Computed values

- TiVZn₄(110) surface (space group P4/mmm, No. 123), 7.7 Å slab: DFT-r2SCAN (remark: doubtful) DOS within ~0.2 eV of EF 0.462 states/eV per atom, spin polarization near EF 1.46 %, largest on-site spin moment 2.286 μ_B
- UPS (space group P4/nmm), (100) surface, 3.7 Å film: DFT-PBEsol DOS within ~0.2 eV of EF 1.506 states/eV per atom, spin polarization near EF 94.66 %, largest on-site spin moment 2.011 μ_B
- CuIr, thin film exposing the (100) face, roughly 11 Å in thickness, a {111} face of the cubic parent, outermost copper substituted with aluminum: TASK DOS within ~0.2 eV of EF 0.786 states/eV per atom
- AsNpS(100) surface (space group P4/nmm, No. 129), 3.8 Å slab: DFT (LDA) DOS within ~0.2 eV of EF 2.791 states/eV per atom, spin polarization near EF 96.55 %, largest on-site spin moment 3.266 μ_B
- Co4NiCu2 (space group R-3m): mTASK DOS within ~0.2 eV of EF 0.610 states/eV per atom, spin polarization near EF -61.18 %, largest on-site spin moment 1.915 μ_B
- Au₄LaY(101) surface (space group P4/mmm, No. 123), 10.4 Å slab: r2SCAN+rVV10 DOS within ~0.2 eV of EF 0.482 states/eV per atom
- CoSSe(001) surface (space group P2₁3, No. 198), 8.3 Å slab: DFT-r2SCAN DOS within ~0.2 eV of EF 0.552 states/eV per atom
- Ge₂Ru₂Sr(100) surface (space group I4/mmm, No. 139), 8.6 Å slab: TASK DOS within ~0.2 eV of EF 0.342 states/eV per atom
- CoNi₃Pt₃(11-20) surface (space group R3m, No. 160), 6.6 Å slab: DFT-r2SCAN DOS within ~0.2 eV of EF 0.966 states/eV per atom, spin polarization near EF -53.49 %, largest on-site spin moment 2.173 μ_B
- Ta3GeSi5 (space group C2), (001) surface, 19.8 Å film: DFT-r2SCAN DOS within ~0.2 eV of EF 0.482 states/eV per atom
- Ir₂Rh(0001) surface (space group P-3m1, No. 164), 19.8 Å slab: HSEsol DOS within ~0.2 eV of EF 0.884 states/eV per atom
- SSc₃Se₂(100) surface (space group Immm, No. 71), 9.4 Å slab: DFT-PBEsol DOS within ~0.2 eV of EF 0.683 states/eV per atom
- GeYZr (space group P4/nmm, No. 129): HSE12s DOS within ~0.2 eV of EF 0.540 states/eV per atom
- TiWP2 (space group P-3m1): DFT-HSE06 DOS within ~0.2 eV of EF 0.314 states/eV per atom, average band velocity magnitude at EF 4.068 10⁵ m/s
- Al₅NiSc₃ (space group P-62m, No. 189): DFT (LDA) DOS within ~0.2 eV of EF 0.359 states/eV per atom
- Ir₃Ru₂Zn(101) surface (space group P4/mmm, No. 123), 13.1 Å slab: r2SCAN+SOC DOS within ~0.2 eV of EF 0.883 states/eV per atom
- Au₄Cu₄In(100) surface (space group I4/m, No. 87), 8.0 Å slab: HISS (remark: doubtful) DOS within ~0.2 eV of EF 0.233 states/eV per atom
- Ge₂Ni₃(0001) surface (space group R-3m, No. 166), 12.2 Å slab: vdW-DF-cx DOS within ~0.2 eV of EF 0.611 states/eV per atom
- AuSiY(001) surface (space group Pnma, No. 62), 3.9 Å slab: DFT-PBEsol (remark: doubtful) DOS within ~0.2 eV of EF 0.552 states/eV per atom
- Ni3Al (space group Pmmn): r2SCAN+rVV10 DOS within ~0.2 eV of EF 1.203 states/eV per atom
- GaMg₂(10-10) surface (space group P-62m, No. 189), 14.0 Å slab: PBEsol+D3(BJ) DOS within ~0.2 eV of EF 0.382 states/eV per atom
- CrHf₂Si₂(100) surface (space group P4/mbm, No. 127), 12.8 Å slab: DFT-PBEsol DOS within ~0.2 eV of EF 0.561 states/eV per atom, spin polarization near EF -15.78 %, largest on-site spin moment 2.097 μ_B
- Ge₄HfSc(110) surface (space group Amm2, No. 38), 8.0 Å slab: DFT-PBEsol DOS within ~0.2 eV of EF 0.485 states/eV per atom
- P₂ScZr(110) surface (space group P4/mmm, No. 123), 7.9 Å slab: DFT-HSE06 DOS within ~0.2 eV of EF 0.212 states/eV per atom
- Mg2Ru2P (space group P4/mbm), (100) surface, 9.0 Å film: DFT-r2SCAN DOS within ~0.2 eV of EF 0.381 states/eV per atom
- Ge₂IrLa(001) surface (space group Cmcm, No. 63), 8.7 Å slab: DFT-r2SCAN DOS within ~0.2 eV of EF 0.581 states/eV per atom
- Co₄GaSc₅(101) surface (space group P4/mmm, No. 123), 9.2 Å slab: DFT-HSE06 DOS within ~0.2 eV of EF 0.410 states/eV per atom, largest on-site spin moment 1.659 μ_B
- MoReS3Se (space group P2/m), sheet, 4 layers: r2SCAN+D3(BJ) DOS within ~0.2 eV of EF 0.488 states/eV per atom
- Au₅HfZn₄(110) surface (space group P4/mmm, No. 123), 4.4 Å slab: DFT-PBEsol DOS within ~0.2 eV of EF 0.577 states/eV per atom
- Ba2SrGe6 (space group Immm): GAM DOS within ~0.2 eV of EF 0.306 states/eV per atom
- BiInMgSn (space group P4mm, No. 99): DFT-HSE06 DOS within ~0.2 eV of EF 0.407 states/eV per atom
- Ag₂La₄O(001) surface (space group I4/mmm, No. 139), 15.1 Å slab: r2SCAN+D4 DOS within ~0.2 eV of EF 0.834 states/eV per atom